DFT results

- hydroxylated w-ZnO(0001) with a bridging OH coverage of 5.6 nm⁻², surface Zn atom (bonded to 4 O, and to Cl of the adsorbate; 1.0 Å below the adsorbate-free surface's top heavy atom) beside intact adsorbed BCl3, coverage 0.92 per nm²: r2SCAN ΔSCF on r2SCAN+rVV10 geometries (remark: its lab check passed, but had no case like this; the slab has an unscreened polarization field; at best metastable, as a reacted form is lower; a bond of the surface opens) Zn 2p3/2 core-level shift from the substrate line (final-state part only) 0.40 eV